With HSE06 hybrid DFT, we obtain for the (100) tetragonal CoFeNiPt surface [I-4m2] (5.5 Å film) a maximum spin magnetic moment on a single atom of 3.439 μB.
Calculations on B substituting for Ge in wurtzite-stannite Cu2ZnGeS4 [Pmn21] (1 in 4) with PBEsol+D3 (remark: doubtful: it includes the strain energy of another functional's geometry) yield a substitution energy E_sub of -0.10 eV.
With DFT (PBEsol), we obtain for monoclinic Bi3Se2Te2 [C2/m] a volume of 32.3 Å^3/atom.
With r2SCAN meta-GGA, we obtain for a 2D slab of Pt3S2Se3Te (remark: doubtful) an E_vac − E_VBM of 5.78 eV.